compound  case  functional  remark  result
2H-tungsten disulphide  tungsten divacancy (V_W–V_W), 2H polytype, experimental lattice constants, charge state 0  DFT (r2SCAN)  such values missed their lab check, which had only other elements  S 2p initial-state CLS (binding-energy scale, perfect-crystal reference) of one atom at a distance of 4.1 Å from the defect centre -0.51 eV; W 4f initial-state CLS (binding-energy scale, perfect-crystal reference) of one atom at a distance of 4.5 Å from the defect centre 0.18 eV; W 4f initial-state CLS (binding-energy scale, perfect-crystal reference) of one atom at a distance of 4.6 Å from the defect centre 0.14 eV; W 4f initial-state CLS (binding-energy scale, perfect-crystal reference) of one atom at a distance of 5.0 Å from the defect centre 0.23 eV
2H-molybdenum(IV) sulfide  molybdenum–sulfur divacancy (V_Mo–V_S), 2H polytype, experimental lattice constants, charge state 0  DFT (r2SCAN)  such values missed their lab check, which had only other elements  S 2p initial-state CLS (binding-energy scale, perfect-crystal reference) of one atom at a distance of 0.1 Å from the defect centre 0.26 eV; ΔEB(Mo 3d) relative to the perfect crystal (initial state, mean of 2 atoms 2.2 Å from the defect centre) 0.23 eV; ΔEB(S 2p) relative to the perfect crystal (initial state, mean of 4 atoms 3.1 Å from the defect centre) -0.77 eV; ΔEB(S 2p) relative to the perfect crystal (initial state, mean of 4 atoms 3.5 Å from the defect centre) 0.08 eV; ΔEB(S 2p) relative to the perfect crystal (initial state, mean of 4 atoms 4.0 Å from the defect centre) 0.24 eV; Mo 3d initial-state CLS (binding-energy scale, perfect-crystal reference) of one atom at a distance of 4.2 Å from the defect centre 0.15 eV